r2SCAN on r2SCAN+rVV10 geometries predicts that intact adsorbed W(NtBu)2(NMe2)2 on clean, distorted cubic TaN(100) surface (adsorption density 0.65 nm⁻²) (remark: the thin slab distorts; the surface is metastable, as it has a lower form; at best metastable, as a reacted form is lower; a bond of the surface opens) has a work function with the adsorbate present of 2.81 eV. r2SCAN on r2SCAN+rVV10 geometries predicts that the adsorbed product of the step TiCl3* → TiCl2* + Cl* (earlier: TiCl4 dissociates at its bond to Cl) on bare W(110) (coverage 0.88 per nm²) (remark: the product may have lower forms) has a work function with the adsorbate present of 4.44 eV. r2SCAN on r2SCAN+rVV10 geometries gives reacted MoF6 (split into F4Mo (on Ta) and 2 × F (on Ta)) on adsorbate-free Ta(110) (adsorption density 0.81 nm⁻²) (remark: other products may be lower) a work function with the adsorbate present of 4.60 eV. r2SCAN on r2SCAN+rVV10 geometries gives intact adsorbed Hf(OEt)4 on adsorbate-free Mo(110) (adsorption density 0.65 nm⁻²) a work function with the adsorbate present of 3.60 eV.